Within HISS, the (001) surface of Rh6Zn5B [Immm] (12.2 Å film) is found to have a work function of 4.64 eV.
Within HSE06+D3(BJ), a two-dimensional (2D) nanosheet of Bi3S4 [R-3m] (N = 2 layers) (remark: doubtful) is found to have a work function of 4.81 eV.
Within HISS, a MoCo3Ni4(100) slab [I4/mmm] (t_film = 6.9 Å) (remark: doubtful) is found to have a work function of 4.08 eV.
Within DFT-LDA, a sheet of NbW2S5Te [Cm] (1 layer) (remark: doubtful) is found to have a work function of 5.54 eV.
Within DFT (r2SCAN), a FrAgF5(100) slab [C2/m] (t_film = 13.3 Å) is found to have a work function of 8.66 eV.
Within DFT (r2SCAN), a (100)-cut slab of PdCuGa (thickness ≈ 8 Å, Pt substituted for the outermost Cu) is found to have a work function of 4.76 eV.
The (010) surface of Pt5NiGeSi2 [Amm2] (5.8 Å film) was studied in BEEF-vdW, where its work function equals 5.36 eV.
Within hybrid DFT (HSE06), an IrRhNi2Al4(11-20) slab [R-3m] (t_film = 6.2 Å) is found to have a work function of 4.94 eV.